Computed values

formula, system, theory, remark, result
"Si(110), with one H on each top Si atom", "etch step F2(g) → F (on the site's neighbour H) + F (on the site's own Si), with the surface's Si-H parted, which frees HF (the first reaction of F2 near the Si-Si back bond of (*Si)(*SiH)2SiH), 1.25 nm² cell", HSE06-D3(BJ)//r²SCAN+rVV10, "its k-points omit Γ, so the gap may be too wide", "calculated HOMO–LUMO gap of the thin slab before the step, including surface states 2.51 eV; slab HOMO energy vs. vacuum before the reaction step -5.54 eV; E_LUMO (slab, before reaction, vs. vacuum) -3.03 eV; calculated E_g of the thin slab with adsorbed products, surface states included 2.51 eV"
α-cristobalite SiO2(101) with 4.9 single silanols per nm², "etch step (*O)SiF3 + PF5(g) → *OPF4 + SiF4(g) (PF5 breaking the last Si-O back bond; once the site has reacted with 2 HF), 1.63 nm² cell", HSE06-D3(BJ)//r²SCAN+rVV10, -, "calculated HOMO–LUMO gap of the thin slab before the step, including surface states 7.73 eV; slab HOMO energy vs. vacuum before the reaction step -9.20 eV; E_LUMO (slab, before reaction, vs. vacuum) -1.47 eV; calculated HOMO–LUMO gap of the thin slab after the step (including surface states, any gaseous product removed) 7.72 eV; highest occupied energy level of the slab relative to vacuum after the reaction step and removal of any gaseous product -9.11 eV; lowest unoccupied orbital energy ε_LUMO of the slab relative to E_vac (post-step, any volatile product removed) -1.39 eV"
otherwise hydrogen-covered (110) surface of silicon, "reaction SiCl3* + H* → SiCl2* + HCl(g) (elimination from an adsorbed fragment; the group's Cl leaves with the other site's H, and its Si atom bonds to that site) at two bonded surface atoms (Ge-SiCl3 and Ge-H), in-plane supercell area of 1.25 nm²", HSE06-D3(BJ)//r²SCAN+rVV10, "its k-points omit Γ, so the gap may be too wide; the saddle may be that of another motion", calculated thin-slab band gap with surface states for the activated complex 1.57 eV
pristine rutile SnO₂(110), "etch step CH3F(g) → CH3 (on 1 O) + F (on 1 Sn) (CH3F breaking its C-F bond), simulation cell of 1.29 nm²", HSE06-D3(BJ)//r²SCAN+rVV10, sensitive to the slab's thickness, "calculated HOMO–LUMO gap of the thin slab before the step, including surface states 2.39 eV; slab HOMO energy vs. vacuum before the reaction step -8.66 eV; E_LUMO (slab, before reaction, vs. vacuum) -6.28 eV; calculated electronic band gap of the thin slab in the transition structure, with surface states included 2.42 eV; calculated E_g of the thin slab with adsorbed products, surface states included 2.41 eV"